Calculated properties

crystal  symmetry  method  result  lab value
delafossite CoPtO2  -  r2SCAN  resistivity at 300 K of a square wire 8 nm wide in r2SCAN 8.1 μΩ cm  -
alpha-As2Te3  C2/m  r2SCAN+D4  density 5.98 g/cm³; energy above competing phases -3 meV/atom  density 6.25 g/cm³ (monoclinic)